DFT results

1. a free-standing (101) film of 8 cation layers cut from polar orthorhombic (Pca21) ZrO2, polar axis c, 1×2 cell, with 3 × (F⁻ added on the positive face and O replaced by F on the negative face) per 74 Å² cell: r2SCAN+rVV10 (remark: not checked against measurements) parent-crystal ΔE vs. bulk monoclinic (P21/c) 34.8 meV per cation, E_vac(P+ face) − E_vac(P− face) 1.19 eV, ionisation energy minus that of the adsorbate-free film (taken from the bulk valence band edge, mean of both sides) 0.38 eV
2. amorphous InGaZnO4 of low density (5.53 g/cm³), O atom (bonded to 3 In and 1 Zn at 1.92 to 2.37 Å), defect-free, quenched sample 7: HSE06 on r2SCAN geometries (remark: such values missed their lab check; a learned potential made the glass) ¹⁷O quadrupolar coupling constant C_Q -2.74 MHz
3. Si-terminated fluorite CoSi2(111) with an ordered adlayer of one O atom per primitive surface cell, cut with its top layer 0.77 Å above the next (Co) layer, primitive surface cell: LAK + Boltzmann transport (remark: the same calculation in r2SCAN missed its lab check on pure metals; the layer's order was imposed; the layer has no moiré or disorder to scatter from) 1 - p (0 for a specular surface) 0.286, resistivity size-effect coefficient per surface, Δρ × t, thick-film limit 5.46 μΩ cm nm
4. (530)[001] symmetric tilt CSL boundary (Σ = 17) in B1-phase MgO: HSE (remark: from thin grains and few k-points, so it can be tenths of an eV off; a lower structure may exist) computed E_g 4.93 eV, highest occupied level relative to the bulk VBM 0.01 eV, lowest unoccupied level with respect to the bulk conduction band bottom -1.59 eV
5. amorphous In-Ga-Zn oxide (In:Ga:Zn = 4:2:3), O atom (bonded to 2 In and 2 Zn; 3.11 Å from the defect) at an O vacancy (charge 0; the missing O was bonded to 3 In and 1 Zn; nearest metals In at 1.7 Å, In at 2.1 Å, Zn at 2.4 Å, In at 2.7 Å and Zn at 3.1 Å): r²SCAN (remark: not checked against measurements; a learned potential made the glass; it may ionize in a larger cell; with the core hole its sign may differ) initial-state O 1s binding energy relative to the average for oxygen in the defect-free film -0.41 eV, initial-state O 1s core-level shift (CLS) from the same atom's binding energy in the pristine structure 0.12 eV
6. Ni/Si-terminated NiSi(010) with one Ni atom 3.3 Å below the surface replaced by Sn, unit cell with b < a < c: BEEF-vdW on rescaled rev-vdW-DF2 geometries (remark: the same calculation in rev-vdW-DF2 missed its lab check on pure metals; metastable, as a structure with a displaced host atom lies over 1 eV lower) substitution energy (Sn taken from solid α-Sn, Ni returned to ferromagnetic solid Ni) 3.79 eV, energy of the impurity at this site relative to the same kind of site 5.0 Å deep (negative means more stable here) -0.15 eV
7. P at the Σ7 symmetric tilt grain boundary of bcc Mo with boundary plane (321) and tilt axis [-111], 1 solute atom per 0.93 nm²: GGA-PBEsol (remark: only its sign in r2SCAN was checked against measurements) Δ(2γ_int) per solute atom in the Rice-Wang model, solute at its most stable site on either fracture surface (negative = embrittling) -0.95 eV
8. N in-diffusion saddle point at the (0001)-oriented Ru surface, the most weakly bound atom of an adsorbed layer of 10.5 N atoms/nm² (6 per cell), with the others left on the surface, between its most stable site up to 2.15 Å deep and that 2.15 to 4.3 Å deep: rev-vdW-DF2 max. host atom displacement (combined effect of all N in the cell) 0.40 Å, substrate deformation energy per supercell caused by all its N atoms 2.67 eV
9. Ta (Im-3m, #229), Sn solute–vacancy exchange jump into a neighboring Ta site, migration path of 2.86 Å, initial-to-final site vector (0.5, 0.5, 0.5) in crystal coordinates: LAK + a wind-force scattering model (remark: the same calculation in r2SCAN missed its lab check; its sign is often wrong in transition metals) electron-wind coefficient K = Z*_wind ρ for current along the jump (negative for a push along the electron flow) 82 uOhm cm
10. zinc-blende GaP (F-43m, #216), substitutional oxygen impurity at the phosphorus site complexed with a substitutional zinc impurity at the gallium site, total spin moment of 0 μB in the 0 charge state and 1 μB in the -1 charge state: HISS (remark: one charge is never the lowest (negative U); one vibration describes it poorly; from an extrapolated curve; such values missed their lab check) Huang–Rhys factor for lattice relaxation after the charge-state change 0 → -1, evaluated in charge state -1 13
11. O vacancy at the 180° domain wall on (100) in polar orthorhombic (Pca2₁) Hf0.5Zr0.5O2, for a defect in the 0 charge state on the 3-fold oxygen site at (0.25, 0.75, 0.25) of the nonpolar parent cell, one per 51 Å² of wall, cation layers alternating along c, tetragonal distortion unreversed, polar layers in registry, wall advancing without O leaving its cation tetrahedron: PBEsol on r2SCAN+rVV10 geometries (remark: not checked against measurements; depends on the cell's width) total barrier to moving the same area of domain wall with no defect present 0.294 eV
12. gaseous TeO2Br2, name: dibromodioxotellurium: binary-encounter-Bethe (BEB) theory on Hartree-Fock orbitals with an ωB97M-V threshold (remark: not checked against measurements) total EI cross section (12 eV) 0.0841 Å², total EI cross section (15 eV) 1.18 Å², total EI cross section (20 eV) 4.10 Å², total EI cross section (30 eV) 8.25 Å², total EI cross section (50 eV) 11.8 Å², total EI cross section (70 eV) 12.7 Å²